1. příbramite (CuSbSe2) (Pnma), 121Sb Mössbauer spectrum: r²SCAN+rVV10 Sb Mössbauer isomer shift with respect to InSb -5.21 mm/s, antimony nuclear quadrupole coupling e²Qq 8.94 mm/s, EFG tensor eigenvalue V_zz for Sb -20.4 ×10²¹ V/m², (V_xx − V_yy)/V_zz at the Sb site 0.13
2. trigonal PdBiSbO6 (P-31c), 121Sb Mössbauer spectrum: r2SCAN Sb Mössbauer isomer shift with respect to InSb 7.17 mm/s, antimony nuclear quadrupole coupling e²Qq -2.31 mm/s, EFG tensor eigenvalue V_zz for Sb 5.26 ×10²¹ V/m², (V_xx − V_yy)/V_zz at the Sb site 0.00
3. orthorhombic PtSiSb (Pbca), 121Sb Mössbauer spectrum: r2SCAN Sb Mössbauer isomer shift with respect to InSb -0.22 mm/s, antimony nuclear quadrupole coupling e²Qq 5.19 mm/s, EFG tensor eigenvalue V_zz for Sb -11.8 ×10²¹ V/m², (V_xx − V_yy)/V_zz at the Sb site 0.47
4. La6SbAs3S2 (C2/m), 121Sb Mössbauer spectrum: r²SCAN+rVV10 Sb Mössbauer isomer shift with respect to InSb 0.98 mm/s, antimony nuclear quadrupole coupling e²Qq -0.80 mm/s, EFG tensor eigenvalue V_zz for Sb 1.82 ×10²¹ V/m², (V_xx − V_yy)/V_zz at the Sb site 0.70
5. trigonal KSbTeO6 (P312), 121Sb Mössbauer spectrum: r2SCAN Sb Mössbauer isomer shift with respect to InSb 7.81 mm/s, antimony nuclear quadrupole coupling e²Qq -2.19 mm/s, EFG tensor eigenvalue V_zz for Sb 5.00 ×10²¹ V/m², (V_xx − V_yy)/V_zz at the Sb site 0.00
6. orthorhombic GaY4SbS9 (Aea2), 121Sb Mössbauer spectrum: r2SCAN Sb Mössbauer isomer shift with respect to InSb -4.58 mm/s, antimony nuclear quadrupole coupling e²Qq 11.25 mm/s, EFG tensor eigenvalue V_zz for Sb -25.7 ×10²¹ V/m², (V_xx − V_yy)/V_zz at the Sb site 0.65
7. trigonal Ti4Sb2AsP (P-3m1), 121Sb Mössbauer spectrum: r2SCAN Sb Mössbauer isomer shift with respect to InSb 1.00 mm/s, antimony nuclear quadrupole coupling e²Qq 3.46 mm/s, EFG tensor eigenvalue V_zz for Sb -7.88 ×10²¹ V/m², (V_xx − V_yy)/V_zz at the Sb site 0.00
8. monoclinic Cu2Pd8Sb (C2/m), 121Sb Mössbauer spectrum: r2SCAN Sb Mössbauer isomer shift with respect to InSb 1.84 mm/s, antimony nuclear quadrupole coupling e²Qq 2.85 mm/s, EFG tensor eigenvalue V_zz for Sb -6.50 ×10²¹ V/m², (V_xx − V_yy)/V_zz at the Sb site 0.79
9. Ca2FeSbO6 (I4/m), 121Sb Mössbauer spectrum: r2SCAN Sb Mössbauer isomer shift with respect to InSb 8.30 mm/s, antimony nuclear quadrupole coupling e²Qq -0.71 mm/s, EFG tensor eigenvalue V_zz for Sb 1.61 ×10²¹ V/m², (V_xx − V_yy)/V_zz at the Sb site 0.00
10. tetragonal ZnAgBaSb2 (I-4m2), 121Sb Mössbauer spectrum: r²SCAN+rVV10 Sb Mössbauer isomer shift with respect to InSb -0.19 mm/s, antimony nuclear quadrupole coupling e²Qq -6.84 mm/s, EFG tensor eigenvalue V_zz for Sb 15.6 ×10²¹ V/m², (V_xx − V_yy)/V_zz at the Sb site 0.56
11. K2NaSbCl6 (P21/c), 121Sb Mössbauer spectrum: r²SCAN+rVV10 Sb Mössbauer isomer shift with respect to InSb -10.90 mm/s, antimony nuclear quadrupole coupling e²Qq 0.40 mm/s, EFG tensor eigenvalue V_zz for Sb -0.91 ×10²¹ V/m², (V_xx − V_yy)/V_zz at the Sb site 0.94
12. trigonal GaZr10Sb6 (P-31m), 121Sb Mössbauer spectrum: r2SCAN Sb Mössbauer isomer shift with respect to InSb 2.01 mm/s, antimony nuclear quadrupole coupling e²Qq -3.44 mm/s, EFG tensor eigenvalue V_zz for Sb 7.84 ×10²¹ V/m², (V_xx − V_yy)/V_zz at the Sb site 0.78
13. rhombohedral Na2CsSbBr6 (R3), 121Sb Mössbauer spectrum: r²SCAN+rVV10 Sb Mössbauer isomer shift with respect to InSb -9.49 mm/s, antimony nuclear quadrupole coupling e²Qq 1.19 mm/s, EFG tensor eigenvalue V_zz for Sb -2.71 ×10²¹ V/m², (V_xx − V_yy)/V_zz at the Sb site 0.00
14. cubic Mg6Sb2N (Fm-3m), 121Sb Mössbauer spectrum: r2SCAN Sb Mössbauer isomer shift with respect to InSb 0.38 mm/s, antimony nuclear quadrupole coupling e²Qq 0.00 mm/s
15. rhombohedral Cd2La3Sb3O14 (R-3m), 121Sb Mössbauer spectrum: r2SCAN Sb Mössbauer isomer shift with respect to InSb 7.92 mm/s, antimony nuclear quadrupole coupling e²Qq 6.58 mm/s, EFG tensor eigenvalue V_zz for Sb -15.0 ×10²¹ V/m², (V_xx − V_yy)/V_zz at the Sb site 0.04
16. tetragonal GaPt2Ti2Sb (I-42d), 121Sb Mössbauer spectrum: r2SCAN Sb Mössbauer isomer shift with respect to InSb 2.40 mm/s, antimony nuclear quadrupole coupling e²Qq -0.57 mm/s, EFG tensor eigenvalue V_zz for Sb 1.30 ×10²¹ V/m², (V_xx − V_yy)/V_zz at the Sb site 0.00
17. monoclinic CuSrSbTe3 (P21/m), 121Sb Mössbauer spectrum: r²SCAN+rVV10 Sb Mössbauer isomer shift with respect to InSb -7.10 mm/s, antimony nuclear quadrupole coupling e²Qq 2.73 mm/s, EFG tensor eigenvalue V_zz for Sb -6.23 ×10²¹ V/m², (V_xx − V_yy)/V_zz at the Sb site 0.43
18. tetragonal ZnSrSbF (P4/nmm), 121Sb Mössbauer spectrum: r2SCAN Sb Mössbauer isomer shift with respect to InSb 1.01 mm/s, antimony nuclear quadrupole coupling e²Qq -0.30 mm/s, EFG tensor eigenvalue V_zz for Sb 0.68 ×10²¹ V/m², (V_xx − V_yy)/V_zz at the Sb site 0.00
19. tetragonal Pt2Sc5Sb (I4/mcm), 121Sb Mössbauer spectrum: r2SCAN Sb Mössbauer isomer shift with respect to InSb 1.76 mm/s, antimony nuclear quadrupole coupling e²Qq -0.74 mm/s, EFG tensor eigenvalue V_zz for Sb 1.69 ×10²¹ V/m², (V_xx − V_yy)/V_zz at the Sb site 0.00
20. La6Bi2SbSe3 (C2/m), 121Sb Mössbauer spectrum: r²SCAN+rVV10 Sb Mössbauer isomer shift with respect to InSb 1.20 mm/s, antimony nuclear quadrupole coupling e²Qq -0.80 mm/s, EFG tensor eigenvalue V_zz for Sb 1.83 ×10²¹ V/m², (V_xx − V_yy)/V_zz at the Sb site 0.15
21. Nb4C2SbP (P-6m2), 121Sb Mössbauer spectrum: r2SCAN Sb Mössbauer isomer shift with respect to InSb 0.60 mm/s, antimony nuclear quadrupole coupling e²Qq 7.31 mm/s, EFG tensor eigenvalue V_zz for Sb -16.7 ×10²¹ V/m², (V_xx − V_yy)/V_zz at the Sb site 0.00
22. orthorhombic Sc5SbS4 (Immm), 121Sb Mössbauer spectrum: r2SCAN Sb Mössbauer isomer shift with respect to InSb 1.48 mm/s, antimony nuclear quadrupole coupling e²Qq 3.15 mm/s, EFG tensor eigenvalue V_zz for Sb -7.19 ×10²¹ V/m², (V_xx − V_yy)/V_zz at the Sb site 0.45
23. CuSbOSe (Aem2), 121Sb Mössbauer spectrum: r2SCAN Sb Mössbauer isomer shift with respect to InSb -6.21 mm/s, antimony nuclear quadrupole coupling e²Qq 9.13 mm/s, EFG tensor eigenvalue V_zz for Sb -20.8 ×10²¹ V/m², (V_xx − V_yy)/V_zz at the Sb site 0.23
24. PdSb2O6 (P42/mnm), 121Sb Mössbauer spectrum: r2SCAN Sb Mössbauer isomer shift with respect to InSb 7.75 mm/s, antimony nuclear quadrupole coupling e²Qq 1.62 mm/s, EFG tensor eigenvalue V_zz for Sb -3.70 ×10²¹ V/m², (V_xx − V_yy)/V_zz at the Sb site 0.04
25. Cs2Al2Sb2O7 (P-3m1), 121Sb Mössbauer spectrum: r2SCAN Sb Mössbauer isomer shift with respect to InSb -1.16 mm/s, antimony nuclear quadrupole coupling e²Qq 14.36 mm/s, EFG tensor eigenvalue V_zz for Sb -32.7 ×10²¹ V/m², (V_xx − V_yy)/V_zz at the Sb site 0.00
26. trigonal HgSbAs (P3m1), 121Sb Mössbauer spectrum: r²SCAN+rVV10 Sb Mössbauer isomer shift with respect to InSb -2.91 mm/s, antimony nuclear quadrupole coupling e²Qq 1.91 mm/s, EFG tensor eigenvalue V_zz for Sb -4.35 ×10²¹ V/m², (V_xx − V_yy)/V_zz at the Sb site 0.00
27. CdSbAsO6 (P-31c), 121Sb Mössbauer spectrum: r2SCAN Sb Mössbauer isomer shift with respect to InSb 7.92 mm/s, antimony nuclear quadrupole coupling e²Qq -2.86 mm/s, EFG tensor eigenvalue V_zz for Sb 6.52 ×10²¹ V/m², (V_xx − V_yy)/V_zz at the Sb site 0.00
28. orthorhombic CuSb (Cmcm), 121Sb Mössbauer spectrum: r2SCAN Sb Mössbauer isomer shift with respect to InSb -1.53 mm/s, antimony nuclear quadrupole coupling e²Qq 10.85 mm/s, EFG tensor eigenvalue V_zz for Sb -24.7 ×10²¹ V/m², (V_xx − V_yy)/V_zz at the Sb site 0.01
29. orthorhombic Nb6Ta5Sb (Immm), 121Sb Mössbauer spectrum: r2SCAN Sb Mössbauer isomer shift with respect to InSb 2.70 mm/s, antimony nuclear quadrupole coupling e²Qq -1.38 mm/s, EFG tensor eigenvalue V_zz for Sb 3.16 ×10²¹ V/m², (V_xx − V_yy)/V_zz at the Sb site 0.67
30. tetragonal BiAg2BaSb (P4/nmm), 121Sb Mössbauer spectrum: r²SCAN+rVV10 Sb Mössbauer isomer shift with respect to InSb 1.19 mm/s, antimony nuclear quadrupole coupling e²Qq -1.92 mm/s, EFG tensor eigenvalue V_zz for Sb 4.37 ×10²¹ V/m², (V_xx − V_yy)/V_zz at the Sb site 0.00
31. tetragonal Ca2Sb (I4/mmm), 121Sb Mössbauer spectrum: r²SCAN+rVV10 Sb Mössbauer isomer shift with respect to InSb 1.63 mm/s, antimony nuclear quadrupole coupling e²Qq 1.55 mm/s, EFG tensor eigenvalue V_zz for Sb -3.53 ×10²¹ V/m², (V_xx − V_yy)/V_zz at the Sb site 0.00
32. monoclinic AuHf4Sb (C2/m), 121Sb Mössbauer spectrum: r2SCAN Sb Mössbauer isomer shift with respect to InSb 1.46 mm/s, antimony nuclear quadrupole coupling e²Qq -4.74 mm/s, EFG tensor eigenvalue V_zz for Sb 10.8 ×10²¹ V/m², (V_xx − V_yy)/V_zz at the Sb site 0.56